Calculations on rhombohedral Tl3Bi3USe8 [R-3m, no. 166] with r2SCAN+rVV10 yield a ⟨q$_{Bader}$⟩(Tl) of 0.57 e, a ⟨q$_{Bader}$⟩(Bi) of 1.16 e, a ⟨q$_{Bader}$⟩(U) of 1.97 e and a ⟨q$_{Bader}$⟩(Se) of -0.89 e.
With r²SCAN, we obtain for orthorhombic lanthanum gallium silicide LaGaSi [Pmma] a ⟨q$_{Bader}$⟩(La) of 1.40 e, a ⟨q$_{Bader}$⟩(Ga) of -0.61 e and a ⟨q$_{Bader}$⟩(Si) of -0.79 e.
Calculations on monoclinic C$_8$H$_{16}$Cl$_2$O$_2$Pt [C2/c] with r2SCAN+rVV10 yield a ⟨q$_{Bader}$⟩(Pt) of 0.51 e, a ⟨q$_{Bader}$⟩(H) of 0.06 e, a ⟨q$_{Bader}$⟩(C) of 0.25 e, a ⟨q$_{Bader}$⟩(O) of -1.15 e and a ⟨q$_{Bader}$⟩(Cl) of -0.60 e.
With r²SCAN, we obtain for orthorhombic intermetallic HfMoAl [Amm2] a ⟨q$_{Bader}$⟩(Hf) of 1.24 e, a ⟨q$_{Bader}$⟩(Mo) of -1.53 e and a ⟨q$_{Bader}$⟩(Al) of 0.29 e.
With r2SCAN+rVV10, we obtain for rhombohedral sodium lanthanum indium chloride Na$_2$LaInCl$_6$ [R3] a ⟨q$_{Bader}$⟩(Na) of 0.88 e, a ⟨q$_{Bader}$⟩(La) of 2.12 e, a ⟨q$_{Bader}$⟩(In) of 0.82 e and a ⟨q$_{Bader}$⟩(Cl) of -0.78 e.
Calculations on tetragonal calcium tin sulfide Ca$_4$SnS$_5$ [I4] with r²SCAN yield a ⟨q$_{Bader}$⟩(Ca) of 1.52 e, a ⟨q$_{Bader}$⟩(Sn) of 1.05 e and a ⟨q$_{Bader}$⟩(S) of -1.43 e.
With r²SCAN, we obtain for monoclinic sodium lithium protactinium selenide NaLi$_3$Pa$_2$Se$_6$ [C2/m] a ⟨q$_{Bader}$⟩(Na) of 0.85 e, a ⟨q$_{Bader}$⟩(Li) of 0.91 e, a ⟨q$_{Bader}$⟩(Pa) of 2.09 e and a ⟨q$_{Bader}$⟩(Se) of -1.29 e.
Calculations on trigonal titanium chromium aluminum carbide TiCr$_3$Al$_2$C$_2$ [P3m1] with r²SCAN yield a ⟨q$_{Bader}$⟩(Ti) of 1.36 e, a ⟨q$_{Bader}$⟩(Cr) of 0.62 e, a ⟨q$_{Bader}$⟩(Al) of 0.03 e and a ⟨q$_{Bader}$⟩(C) of -1.64 e.
Calculations on monoclinic intermetallic YMg$_2$Au$_2$ [P2$_1$/m] with r²SCAN yield a ⟨q$_{Bader}$⟩(Y) of 1.72 e, a ⟨q$_{Bader}$⟩(Mg) of 1.46 e and a ⟨q$_{Bader}$⟩(Au) of -2.32 e.
With r²SCAN, we obtain for monoclinic intermetallic Mg$_5$Ag$_2$Ga$_5$ [C2/m] a ⟨q$_{Bader}$⟩(Mg) of 1.53 e, a ⟨q$_{Bader}$⟩(Ag) of -1.21 e and a ⟨q$_{Bader}$⟩(Ga) of -1.05 e.
With r2SCAN+rVV10, we obtain for NaSn(HPO4)F [Pnma] a ⟨q$_{Bader}$⟩(Na) of 0.90 e, a ⟨q$_{Bader}$⟩(Sn) of 1.50 e, a ⟨q$_{Bader}$⟩(H) of 0.66 e, a ⟨q$_{Bader}$⟩(P) of 3.87 e, a ⟨q$_{Bader}$⟩(O) of -1.53 e and a ⟨q$_{Bader}$⟩(F) of -0.81 e.
With r²SCAN, we obtain for Sr2Pt4ZnAs3 [P-4m2] a ⟨q$_{Bader}$⟩(Sr) of 1.44 e, a ⟨q$_{Bader}$⟩(Pt) of -0.79 e, a ⟨q$_{Bader}$⟩(Zn) of 0.44 e and a ⟨q$_{Bader}$⟩(As) of -0.06 e.